Simulation summary

Calculations on the (110) surface of CdZnO2 [Pna21] (ending in Cd over O, from the bulk band edges) with HSE06 hybrid DFT yield an ionization potential of 6.57 eV.
Calculations on a M'-yttrium tantalate(10-1) slab [P2/c, no. 13] (terminated by O over O and YTa, from the bulk band edges) with r2SCAN meta-GGA yield an ionization potential of 7.30 eV.
With HSE06 hybrid DFT, we obtain for an Ag<sub>2</sub>Al<sub>2</sub>SeS<sub>3</sub>(110) slab [C2, no. 5] (terminated by S over Al, from the bulk band edges) an ionization potential of 6.83 eV.